Task: estimate the r²SCAN+rVV10 result for Al(110)/Nb$_2$Se$_3$(10$\bar{1}$).
Answer: work of separation (WoS) 0.889 J m⁻², minimum interfacial distance 2.50 Å and contact potential difference (CPD) -0.536 eV

Task: estimate the a dielectric-dependent hybrid + spin-orbit coupling result for the junction between K$_{0.5}$Ag$_{0.5}$TaO$_3$ and Ca$_{0.5}$Pb$_{0.5}$TiO$_3$ (substrate: SrTiO$_3$(001)).
Answer: E$_v$(first layer) - E$_v$(second layer) -1.11 eV, calculated bandgap of the first layer 3.50 eV and calculated bandgap of the second layer 2.26 eV

Task: estimate the r²SCAN+rVV10 with HSE06 band edges result for Fm-3m Ar(110) on P63mc GaN(11-20).
Answer: E$_v$(film) - E$_v$(substrate) -4.91 eV and E$_c$(film) - E$_c$(substrate) 2.30 eV

Task: estimate the r²SCAN+rVV10 result for Al$_4$C$_3$(0001)/MoSe$_2$(0001), coincidence cell 2.
Answer: work of separation (WoS) 0.408 J m⁻², minimum interfacial distance 3.21 Å and interface dipole -0.283 eV

Task: estimate the r2SCAN result for a Pb$_3$Ir gate electrode on ZrO$_2$ (remark: a learned potential made the glass).
Answer: vacuum work function of the separated metal slab 3.87 eV and work of separation with slabs frozen at the interface geometry 0.216 J m⁻²

Task: estimate the r²SCAN+rVV10 result for W$_2$C(101)/La$_2$O$_2$Te(101) (remark: this method failed a lab check: work of separation).
Answer: work of separation (WoS) 1.90 J m⁻²

Q: What does r²SCAN+rVV10 give for MgAu(100)/HfB$_{12}$(100)?
A: The work of separation (WoS) is 2.34 J m⁻², the minimum interfacial distance is 2.18 Å and the contact potential difference (CPD) is -1.29 eV.

Q: What does r²SCAN+rVV10 give for P63/mmc Cr2AlC(10-10) on P63/mmc LaSeF(10-10), fit 2 (remark: this method failed a lab check: work of separation)?
A: The work of separation (WoS) is 0.380 J m⁻².